First-principles data

| compound | space group | case | method | remark | log₁₀(N<sub>vac</sub>/N<sub>host</sub>) for a trapped I fraction of 0.5 at T = 100 °C | log₁₀(N<sub>vac</sub>/N<sub>host</sub>) for a trapped I fraction of 0.5 at T = 400 °C | log₁₀(N<sub>vac</sub>/N<sub>host</sub>) for a trapped I fraction of 0.5 at T = 800 °C |
|---|---|---|---|---|---|---|---|
| Ni3Al | Pm-3m | I trapped at a vacancy of Al | RPBE on rescaled r²SCAN geometries | not checked against measurements; run without spin, though r2SCAN would give the crystal moments; the lowest interstitial has a host atom off its site, which may take a high barrier to reach; in the undisturbed crystal it would dissolve less, bind to vacancies much more strongly and perhaps move faster; the small cell strains the interstitial, raising its energy | -76.7 | -41.9 | -25.8 |